With DFT (LDA), we obtain for ZrReSn2S8 in C2/m a formation energy from the elements of -0.80 eV/atom. Calculations on PbGe2Si7 in R3m with PET-OMat-S (machine-learned potential) yield a formation energy from the elements of 0.15 eV/atom. With AM05, we obtain for Si$_9$Sn in Imm2, #44 (remark: doubtful: it includes the strain energy of another functional's geometry) a formation energy from the elements of 0.05 eV/atom. Calculations on As$_2$Te$_5$ in Fdd2, #43 with DFT (LDA) yield a formation energy from the elements of 0.19 eV/atom. With rev-vdW-DF2, we obtain for CsNa$_2$Sb in R$\bar{3}$m, #166 (remark: doubtful: it includes the strain energy of another functional's geometry) a formation energy from the elements of -0.44 eV/atom. With DFT-PBEsol, we obtain for CoSi in C2/m, #12 a formation energy from the elements of -0.64 eV/atom. In the lab, CoSi (P213) shows a formation enthalpy of -100.4 kJ/mol (298 K). With SCAN+rVV10, we obtain for AlHf$_2$ in P6$_3$/mmc, #194 a formation energy from the elements of -0.29 eV/atom. Calculations on In$_4$Se$_7$Sn in P$\bar{3}$m1, #164 with DFT-r2SCAN (remark: doubtful: it includes the strain energy of another functional's geometry) yield a formation energy from the elements of -0.61 eV/atom.